Simulation summary

AlN, defect pair of a gallium dopant on an aluminum site and a lithium dopant on an aluminum site, charge -1, spin 1/2, about Cs symmetry, nucleus: N with 4 Al at 1.89 to 1.91 Å, 2.88 Å from the atom with the most spin, mean of 2 alike by DD-PBE0 on HSE06 geometries → ¹⁴N isotropic hyperfine coupling constant 3.80 MHz, dipolar hyperfine coupling T of ¹⁴N (A∥ = A$_{iso}$ + 2T) 2.45 MHz, ¹⁴N nuclear quadrupole coupling constant 0.18 MHz, N↑ − N↓ in the atom's Voronoi cell 0.042 electrons
GaN, defect pair of a cadmium dopant on a gallium site and an interstitial fluorine atom, charge -1, spin 1/2, about C1 symmetry, nucleus: N with 3 Ga at 1.88 to 2.02 Å and 1 Cd at 2.52 Å, with the most spin by HSE06 → ¹⁴N isotropic hyperfine coupling constant 25.6 MHz, dipolar hyperfine coupling T of ¹⁴N (A∥ = A$_{iso}$ + 2T) 35.4 MHz, ¹⁴N nuclear quadrupole coupling constant 4.66 MHz, asymmetry parameter η 0.17, N↑ − N↓ in the atom's Voronoi cell 0.750 electrons, site-projected net spin of s character (PAW sphere) 0.019 electrons
BN in F-43m, Mg on B's site, charge +1, spin 1, about C3v symmetry, nucleus: N with 3 B at 1.51 to 1.53 Å and 1 Mg at 1.85 Å, with the most spin, mean of 3 alike by HSE06 (remark: probably depends on the cell's size) → ¹⁴N isotropic hyperfine coupling constant 6.19 MHz, dipolar hyperfine coupling T of ¹⁴N (A∥ = A$_{iso}$ + 2T) 8.42 MHz, ¹⁴N nuclear quadrupole coupling constant -0.53 MHz, asymmetry parameter η 0.23, N↑ − N↓ in the atom's Voronoi cell 0.298 electrons, site-projected net spin of s character (PAW sphere) 0.009 electrons